When RbLi2H3 in I4/mmm is calculated with AFQMC, the cohesive energy (E_coh) is 2.239 eV atom⁻¹.
We ran AFQMC on CdIn2O4 in P-42m and found that its cohesive energy (E_coh) is 3.862 eV atom⁻¹.